[DFT-PBEsol] IrPtAl2 (space group R-3m), (4,4) superlattice: V/N = 14 Å^3/atom